First-principles data

Ga₂STe₂ (space group Imm2, #44) by r2SCAN meta-GGA → calculated E_g^dir 1.935 eV
V3WRu2 (space group P4/mmm) by SG4 → E_f -0.22 eV per atom
lutetium oxysulphide (space group P6₃/mmc, #194) by r2SCAN meta-GGA (remark: without LO-TO splitting) → highest optical phonon frequency at Γ 555 1/cm
HfScCoNi (space group Amm2) by HSE06 hybrid DFT (remark: without LO-TO splitting) → highest optical phonon frequency at Γ 244 1/cm